DFT results

compound & space group & case & theory & remark & energy of substitution [eV] \\
\hline
B1 caesium fluoride & - & cesium-site rubidium, 1-in-16 replacement & PET-OMat-S (machine-learned potential) & - & 0.0 \\
SnMgSTe & R3m & sulfur-site arsenic, 1-in-13 replacement & MACE-MPA-0 (machine-learned potential) & - & 1.3 \\
CaGe2 & P-3m1 & Cd substituting for Ca, 1 in 9 & rSCAN & doubtful: it includes the strain energy of another functional's geometry & 1.7 \\
calcium zirconium sulfide (CaZrS$_{3}$) & Pnma & sulfur-site selenium (next to 2 Zr), 1-in-24 replacement & MACE-MPA-0 (machine-learned potential) & - & 0.3 \\
Ga$_{5}$PAs$_{4}$ & Cm & arsenic-site germanium (site 1 of 4), 1-in-20 replacement & PBE+D3 & doubtful: it includes the strain energy of another functional's geometry & 1.1 \\
wurtzite zinc(II) sulfide & P6$_{3}$mc & sulfur-site arsenic, 1-in-18 replacement & r²SCAN+SOC & doubtful: it includes the strain energy of another functional's geometry & 2.9 \\
molybdenum monophosphide (MoP) & P3m1 & phosphorus-site sulfur, 1-in-18 doping, with -0.8% equibiaxial strain parallel to (0001) & DFT-PBE & - & 0.6 \\
lithium iodate (LiIO$_{3}$) & P3 & iodine-site tungsten, 1-in-6 replacement & SCAN & doubtful: it includes the strain energy of another functional's geometry & -3.8 \\
Mg$_{3}$PAs & Pm & magnesium-site silver (site 1 of 3), 1-in-18 replacement & DFT-PBEsol & - & 1.5 \\
trigonal ordered AlTe$_{0.25}$Se$_{0.25}$S$_{0.5}$ & P3m1 & Ge$_\text{Al}$ (site 1 of 4), substituted fraction x = 1/16 & DFT (LDA) & doubtful: it includes the strain energy of another functional's geometry & 1.6 \\
TiZrHfN$_{3}$ & P3m1 & hafnium-site bismuth, 1-in-4 replacement & PET-MAD-S 1.6 (machine-learned potential) & - & 7.4 \\
α-quartz BeF2 & P3121 & B substituting for Be, 1 in 9 & MACE-MPA-0 (machine-learned potential) & - & 4.0 \\
niobium(IV) carbide (NbC) & I4/mmm & carbon-site boron, 1-in-16 doping, with +1.6% equibiaxial strain parallel to (001) & DFT-PBE & - & 0.1 \\
SnSi4C5 & R3m & Bi substituting for Si (site 3 of 4), 1 in 16 & vdW-DF-C09 & doubtful: it includes the strain energy of another functional's geometry & 5.6 \\
Ba2MgInGe2 & Pmm2 & Cd substituting for Mg, 1 in 4 & DFT (r2SCAN) & - & -0.1 \\
MoW$_{3}$Se$_{8}$ & P-6m2 & tungsten-site chromium (site 2 of 2), 1-in-9 replacement & DFT-PBEsol & doubtful: it includes the strain energy of another functional's geometry & 0.3 \\
Ga$_{2}$PtLi & Fm-3m & gallium-site magnesium, 1-in-16 replacement & AM05 & doubtful: it includes the strain energy of another functional's geometry & -0.1 \\
MoPI & P63mc & Te substituting for I, 1 in 8 & r²SCAN+rVV10 & - & -0.4 \\
YSb & F-43m & Ca substituting for Y, 1 in 16 & DFT (r2SCAN) & - & 1.2 \\
aluminium oxide (Al$_{2}$O$_{3}$) & R3m & aluminum-site silicon (5-fold site), 1-in-14 replacement & MACE-MPA-0 (machine-learned potential) & - & 2.2 \\
carborundum (SiC) & P3m1 & carbon-site nitrogen (site 1 of 5), 1-in-20 replacement & PBE+D3(BJ) & doubtful: it includes the strain energy of another functional's geometry & -0.5 \\
Y4HfZrO10 & Amm2 & Ca substituting for Y (site 1 of 2), 1 in 8 & DFT-PBE & - & 4.0 \\
Li3N & P6/mmm & Cd substituting for Li (6-fold site), 1 in 24 & PET-OMat-S (machine-learned potential) & - & 1.9 \\
Al$_{12}$Nb & Im-3 & aluminum-site zinc, 1-in-24 replacement & PET-MAD-S 1.6 (machine-learned potential) & - & 0.2 \\
cubic zirconium mononitride & - & zirconium-site titanium, 1-in-16 replacement & DFT-PBEsol & - & 0.4 \\
Pt$_{3}$GeSi & Cmcm & germanium-site tin, 1-in-6 replacement & PET-OMat-S (machine-learned potential) & - & 0.2 \\
zirconium titanate (ZrTiO$_{4}$) & C2/m & oxygen-site fluorine (site 1 of 4), 1-in-24 replacement & SevenNet-l3i5 (machine-learned potential) & - & -0.4 \\
Mo$_{3}$W$_{2}$Si$_{3}$ & C2/c & silicon-site bismuth (next to 4 Mo, 2 Si and 4 W), 1-in-12 replacement & MACE-MPA-0 (machine-learned potential) & - & 4.4 \\
indium(III) nitride (InN) & F-43m & nitrogen-site oxygen, 1-in-16 replacement & vdW-DF-C09 & doubtful: it includes the strain energy of another functional's geometry & -2.3 \\
beta-disodium disulfide & - & sulfur-site phosphorus, 1-in-16 doping, with +1% equibiaxial strain parallel to (0001) & DFT-PBEsol & - & 1.8 \\
Al$_{2}$CoRu & Fm-3m & aluminum-site tin, 1-in-16 replacement & DFT-PBE & doubtful: it includes the strain energy of another functional's geometry & 2.0 \\
PtTiSi & Pnma & silicon-site indium, 1-in-8 replacement & r²SCAN+SOC & doubtful: it includes the strain energy of another functional's geometry & 2.3 \\